DFT results

Task: estimate the PET-OMat-S (machine-learned potential) result for Mg2NiAu (Fm-3m).
Answer: formation energy -0.4 eV/atom

Task: estimate the LDA result for HfW2N (Cmmm).
Answer: formation energy -0.6 eV/atom

Task: estimate the r2SCAN+SOC result for LaRu2Si2N (I4/mmm).
Answer: formation energy -1.0 eV/atom

Q: What does PBEsol give for Na5H4F (C2/m)?
A: The formation energy is -0.7 eV/atom.

Q: What does PBEsol give for Ti2NbSb (P4/mmm)?
A: The formation energy is -0.4 eV/atom.

Task: estimate the RPA@r2SCAN result for NiAl4Si (P4/mmm).
Answer: formation energy -0.2 eV/atom

Q: What does HSE06 give for CuAg8 (I4/mmm)?
A: The formation energy is 0.0 eV/atom.

Q: What does revTPSS give for W2Ni (I4/mcm) (remark: doubtful: it includes the strain energy of another functional's geometry)?
A: The formation energy is 0.1 eV/atom.

Q: What does MACE-MPA-0 (machine-learned potential) give for Hf3TaN4 (P4/mmm)?
A: The formation energy is -1.6 eV/atom.

Task: estimate the PET-OMAD-S (machine-learned potential) result for Ag2CuSbTe4 (I-42m).
Answer: formation energy 0.0 eV/atom

When GaSe (phase not stated) is measured, the formation enthalpy is -158.99 kJ/mol (298 K).
Q: What does r2SCAN+D3(BJ) give for GaSe (P63/mmc) (started as NiAs type)?
A: The formation energy is -0.4 eV/atom.

Task: estimate the HSE06 result for Rb5InC2O6F2 (Pm).
Answer: formation energy -1.9 eV/atom